Computed values

* bare (10-10) face of AlN, surface N atom (bonded to 3 Al, and to Si of the adsorbate; 0.1 Å above the adsorbate-free surface's top heavy atom) beside reacted SiF4 (split into F3Si (on Al and N) and F (on Al)), coverage 1.08 per nm²: r2SCAN on r2SCAN+rVV10 geometries (remark: other products may be lower) Bader charge on N in the ground state -2.37 e, q_Bader(N) with the core hole (hole charge included) -1.75 e
* β-Si3N4 (P6_3/m), Hf_Si defect, charge 0: r²SCAN Bader charge of one N atom 3.4 Å from the defect center -2.31 e, Bader charge of one N atom 4.6 Å from the defect center -2.32 e
* hydroxylated α-cristobalite SiO2(101) (single silanols, 4.9 OH/nm²), N atom (in C16H36MgN4; bonded to H and 2 C; donating an H bond to O; one of 2 alike) of reacted bis(N,N'-diisopropylacetamidinato)magnesium (turned into C16H36MgN4 (with H2 from the slab, on O)), coverage 0.61 per nm²: r2SCAN on r2SCAN+rVV10 geometries (remark: other products may be lower) Bader charge on N in the ground state -1.36 e, q_Bader(N) with the core hole (hole charge included) -1.26 e, Bader electrons gained by the adsorbate upon core-hole creation (overestimates the charge transfer) 0.09, peak-to-peak variation of the initial-state nitrogen 1s shift among like atoms 0.33 eV
* wurtzite GaN, Nb_Ga defect, charge +2, atom: N with 1 Nb at 1.95 Å and 3 Ga at 2.03 Å, 1.9 Å from the defect: r²SCAN ground-state Bader charge of N -1.57 e, change in N Bader charge relative to the perfect crystal 0.04 e